First-principles data

A neutral cesium monovacancy (5-fold site) in triclinic Cs3MnO3 in P1 (28 atoms per supercell) was studied in PBEsol, where its cell spin magnetic moment equals 1 μ_B and its maximum local spin moment equals 2.923 μ_B.
Within HISS, aluminum on the silicon site in cubic barium silicide (site fraction 1/32) is found to have a cell spin magnetic moment of 1 μ_B and a maximum local spin moment of 0.191 μ_B.
Within RS-DDH, a neutral selenium-on-sodium antisite defect (site 2 of 2) in tetragonal Na2BeGeSe4 in I-4 (32 atoms per supercell) (remark: doubtful) is found to have a cell spin magnetic moment of 1 μ_B and a maximum local spin moment of 0.381 μ_B.
Within r²SCAN+rVV10, Ta substituting for Mo in YMoN3 in C2/c (1 in 8) is found to have a cell spin magnetic moment of 1 μ_B and a maximum local spin moment of 0.554 μ_B.
Within PBEsol, a neutral La vacancy in La3CrAlS7 in P63 (24-atom cell) (remark: doubtful: the cell isn't fully relaxed) is found to have a cell spin magnetic moment of 5.015 μ_B and a maximum local spin moment of 2.315 μ_B.
A neutral Cs vacancy in Cs2CuAuCl2Br4 in I4/mmm (30-atom cell) was studied in PBEsol (remark: doubtful), where its cell spin magnetic moment equals 0.095 μ_B and its maximum local spin moment equals 0.040 μ_B.
Within mBEEF, In substituting for Ti in ZnTiN2 in Pna21 (1 in 8) is found to have a cell spin magnetic moment of 1 μ_B and a maximum local spin moment of 0.108 μ_B.
Phosphorus on the sulfur site in rhombohedral YAgSSe in R-3m (site fraction 1/8) was studied in PBEsol (remark: doubtful: the moment doesn't fit the electron count, so bands are partly filled on this k-mesh), where its cell spin magnetic moment equals 0.778 μ_B and its maximum local spin moment equals 0.233 μ_B.
A neutral phosphorus-on-lithium antisite defect in monoclinic lithium cobalt(II) phosphate in C2/c (42 atoms per supercell) was studied in PBEsol, where its cell spin magnetic moment equals 16 μ_B and its maximum local spin moment equals 2.497 μ_B.
Within mBEEF, iridium on the silicon site in thortveitite (scandium pyrosilicate) (site fraction 1/8) is found to have a cell spin magnetic moment of 1 μ_B and a maximum local spin moment of 0.614 μ_B.
Within PBEsol+SOC, selenium on the iodine site (site 2 of 2) in rhombohedral strontium diiodide in R-3m (site fraction 1/16) is found to have a cell spin magnetic moment of 0.942 μ_B, a maximum local spin moment of 0.398 μ_B and a magnitude of the largest atomic orbital magnetic moment of 0.016 μ_B.
Phosphorus on the oxygen site in rhombohedral gold(III) oxide chloride in R-3 (site fraction 1/12) was studied in PBEsol, where its cell spin magnetic moment equals 1 μ_B and its maximum local spin moment equals 0.235 μ_B.
Within HSE06, a neutral lead-on-selenium antisite defect in tetragonal ordered PbSe0.5Te0.5 in P4/nmm (32 atoms per supercell) (remark: doubtful) is found to have a cell spin magnetic moment of 2 μ_B and a maximum local spin moment of 0.551 μ_B.
Tin on the antimony site in trigonal RaSb2O6 in P-31m (site fraction 1/12) was studied in r²SCAN+rVV10, where its cell spin magnetic moment equals 1 μ_B and its maximum local spin moment equals 0.118 μ_B.
Nitrogen on the oxygen site in tetragonal CsRb2IrO4 in I-4m2 (site fraction 1/16) was studied in LDA (remark: doubtful: the moment doesn't fit the electron count, so bands are partly filled on this k-mesh), where its cell spin magnetic moment equals 6.015 μ_B and its maximum local spin moment equals 0.923 μ_B.
Within r2SCAN, a neutral selenium-on-gold antisite defect (2-fold site) in monoclinic ScAuOSe in P21 (32 atoms per supercell) (remark: doubtful) is found to have a cell spin magnetic moment of 0.332 μ_B and a maximum local spin moment of 0.069 μ_B.
Gallium on the magnesium site in karrooite (magnesium dititanate) (site fraction 1/6) was studied in r²SCAN+D3(BJ)-ATM, where its cell spin magnetic moment equals 1 μ_B and its maximum local spin moment equals 0.088 μ_B.
A neutral calcium monovacancy (next to 2 Se and 4 Te) in tetragonal ordered CaSe0.5Te0.5 in P4/mmm (32 atoms per supercell) was studied in HSE06 (remark: doubtful), where its cell spin magnetic moment equals 2 μ_B.
Within r2SCAN, a neutral aluminum monovacancy (site 2 of 2) in orthorhombic Ga4Al3P7 in Imm2 (28 atoms per supercell) (remark: doubtful: the moment doesn't fit the electron count, so bands are partly filled on this k-mesh) is found to have a cell spin magnetic moment of 2 μ_B and a maximum local spin moment of 0.383 μ_B.
Within r²SCAN+D3(BJ), antimony on the selenium site in triclinic H2VSeO5 in P-1 (site fraction 1/4) is found to have a cell spin magnetic moment of 3 μ_B and a maximum local spin moment of 1.026 μ_B.
Within LDA+U, titanium on the scandium site in monoclinic scandium orthovanadate in C2/c (site fraction 1/4) is found to have a cell spin magnetic moment of 1 μ_B and a maximum local spin moment of 0.952 μ_B.
Within PBEsol, antimony on the magnesium site (site 2 of 3) in monoclinic Mg3CdZn4S8 in Cm (site fraction 1/6) (remark: doubtful: the moment doesn't fit the electron count, so bands are partly filled on this k-mesh) is found to have a cell spin magnetic moment of 0.778 μ_B and a maximum local spin moment of 0.223 μ_B.
Pb substituting for Na (site 1 of 2) in Na2Li2NpO5 in Cm (1 in 8) was studied in LDA+U, where its cell spin magnetic moment equals 5 μ_B and its maximum local spin moment equals 1.689 μ_B.
Within r²SCAN+rVV10, germanium on the bismuth site (site 2 of 3) in orthorhombic AgBi3O4Br2 in Amm2 (site fraction 1/9) is found to have a cell spin magnetic moment of 1 μ_B and a maximum local spin moment of 0.196 μ_B.